Calculated properties

Formula, Symmetry, Functional, Computed band gap [eV], lab value
Cl4 F2 Rb2 Ti1, C2/m, HSE06, 3.50, -
RbGaPo2, I4/mcm, HSE06, 1.04, -
Au1 Ba1 Bi1 Ca1, F-43m, HSE06, 0.63, -
Ir1 Se3 Sn1, P21/m, r²SCAN+rVV10, 0.00, -
K2UI8, C2/m, r²SCAN+rVV10, 0.89, -
Br6 Cd1 Np1, C2/m, HSE06, 2.84, -
C15H16N2O, Cc, HSE06, 4.03, -
F8 I1 Rb1, P4/nmm, HSE06, 3.96, -
Cu1 Ga7 La2, P4mm, r2SCAN, 0.00, -
C10H8CdN2O4S, P-421m, HSE06, 3.40, -
Ag2 Cl8 Ni1 Sr1, P2/m, HSE06, 0.00, -
C16H13ClOS, Cc, r²SCAN+rVV10, 1.84, -
Ca1 Cu3 La1, Cmcm, r2SCAN, 0.00, -
stage-2 lithiated graphite (LiC12), -, r²SCAN+rVV10, 0.00, "band gap = 0 eV (a metal, no gap)"
C16H21ClNRu, P-1, HSE06, 2.07, -
Ba1 Ca2 O5 Pd1, Immm, HSE06, 1.28, -